First-principles data

At the the study of doping limits (r²SCAN, against HSE06's band edges) level, Ba2BiInSe5 (Cmc21, #36) shows an n-type doping limit below the conduction band minimum of 0.09 eV.
At the r²SCAN+U level, Ba8Cr7AsF40 (P1, #1) (remark: the magnetic order is undecided) shows a net spin moment of 0.05 μ_B/atom.
At the DFT-r2SCAN level, SrW31 (Fm-3m, #225) shows a ΔE_f of 0.19 eV atom⁻¹.
At the DFT-r2SCAN level, the (105) facet of RbBaAg2Te4 (I4mm, #107) shows a surface formation energy of 0.30 J/m^2.